Simulation summary

Li₂SrSnO₄ in I4̄2m / r²SCAN / D_calc: 4.65 g/cm³ / decomposition energy ΔEd (compound minus competing phases): 48 meV/atom / cohesive energy (E_coh): 4.71 eV atom⁻¹